DFT-HSE06 run on B3 AlP finished: theoretical smallest direct band-gap energy E_g,dir = 4.16 eV, calculated density = 2.34 g cm⁻³, energy relative to competing phases = -567 meV per atom; vs experiment: smallest direct gap 3.62 eV, density 2.42 g/cm³ (zincblende, 298 K)
DFT-PBEsol run on CoNiGaGe₂ [P3m1, #156], (0001) slab, spin-unpolarized finished: surface energy γ = 1.06 J m⁻²
DFT-r2SCAN run on BiHf₈Zr₇O₃₂ [Cm, #8] finished: calculated density = 8.42 g cm⁻³, energy relative to competing phases = 50 meV per atom, energy of cohesion = 7.39 eV/atom
DFT-r2SCAN run on V₅NiRh₂ [P4̄m2, #115], (1 1 0) slab finished: surface energy γ = 2.69 J m⁻²
DFT-r2SCAN run on NaBaZrSbO₆ [R3̄, #148] finished: net magnetization = 0.00 μB per atom
DFT-r2SCAN run on CsPd₂Rh₂O₈ [P2₁/m, #11] finished: formation energy = -0.88 eV/atom
derived from HSE06, and from the study of self-trapping (r²SCAN, with the carrier's self-interaction removed), with any spin-orbit correction run on TlInF₄ [C2/c, #15] finished: theoretical separation of the self-trapped hole level from the CBM (any SOC correction included in the gap) = 1.76 eV
r²SCAN+rVV10 run on GeOsSe [Pmn2₁, #31] finished: shear modulus of elasticity = 114 GPa, modulus of elasticity in tension = 275 GPa
DFT-r2SCAN run on AlZr₃Si₂Se₂S [Pmmn, #59] finished: calculated density = 5.46 g cm⁻³, energy relative to competing phases = 42 meV per atom, energy of cohesion = 5.41 eV/atom, N(E_F) = 0.20 per eV per atom
r²SCAN+U run on Ba₄Mn₃Th(PO₄)₈ [C2/m, #12] finished: formation energy = -2.76 eV/atom
DFT-HSE06 run on Rb₃Mg₄Au₃Sb₂O₁₂ [C2/m, #12] finished: theoretical smallest direct band-gap energy E_g,dir = 2.13 eV
DFT-r2SCAN run on PaV2Si2C [I4/mmm], (112) surface finished: electron work function = 4.06 eV
DFT-HSE06 run on Ag₂Au₃Sc₅O₁₀ [C2/m, #12] finished: theoretical E_gap = 3.08 eV
DFT-r2SCAN run on RbHfAsS [P2₁/m, #11] finished: calculated density = 6.00 g cm⁻³, energy relative to competing phases = 30 meV per atom, energy of cohesion = 4.56 eV/atom
DFT-HSE06 run on Ag₂HgSiSeS₃ [Cm, #8] finished: net magnetization = 0.00 μB per atom
r²SCAN+rVV10 run on Na2LiBa4AgTe4F4 [P222], (201) surface finished: surface energy γ = 0.66 J m⁻²
r²SCAN+rVV10 run on TlGaSe2 [I4/mcm] finished: calculated density = 6.94 g cm⁻³, energy relative to competing phases = -81 meV per atom, energy of cohesion = 3.37 eV/atom; vs experiment: density 6.72 g/cm³ (TlSe type, high-pressure form II, directly measured density)
DFT-r2SCAN run on Cu5SbSiS7 [P1] finished: formation energy = -0.41 eV/atom
G₀W₀@r²SCAN (with r²SCAN's spin-orbit coupling added) run on anti-Ruddlesden-Popper Sr₄Sb₂O finished: theoretical minimum direct band gap (G0W0+SOC) = 2.05 eV, theoretical E_g,dir − E_g (G0W0+SOC) = 0.15 eV
DFT-r2SCAN run on V₃B₄ [Immm, #71] finished: shear modulus of elasticity = 249 GPa, modulus of elasticity in tension = 582 GPa
r²SCANh run on ZnUZr₂₂O₂₄N₁₆ [Pm, #6] finished: formation energy = -2.84 eV/atom
r²SCAN+rVV10 run on Rh₅AlAs₂ [Pbam, #55], spin-unpolarized finished: formation energy = -0.44 eV/atom
evGW0 from r²SCAN run on SbAsTe₃ [R3m, #160] finished: lowest direct quasiparticle bandgap at the evGW₀ level = 0.32 eV
DFT-r2SCAN run on Mg₁₅PdGa₃₂O₆₄ [C2/m, #12] finished: formation energy = -2.32 eV/atom